{"formula": "alpha-LaS2", "sg": "P21/c", "case": "(10-1) surface, ending in La over S, from the bulk band edges", "xc": "HSE", "ionization potential [eV]": 4.96}
{"formula": "Cu1 O2 Sr1 (001)", "sg": "No. 63", "case": "outermost layer Cu1 O2 Sr1, subsurface Cu1 O2 Sr1, from the bulk band edges", "xc": "r²SCAN", "ionization potential [eV]": 3.98}
{"formula": "Al1 Cu2 In1 Te4 (001)", "sg": "No. 121", "case": "outermost layer a half-occupied layer of Cu, subsurface 2 Te, from the bulk band edges", "xc": "HSE", "ionization potential [eV]": 5.00}
{"formula": "Cu2 Mg1 S4 Si1 (105)", "sg": "No. 121", "case": "outermost layer S, subsurface Cu, Si, S and S, from the bulk band edges", "xc": "r²SCAN", "ionization potential [eV]": 5.30}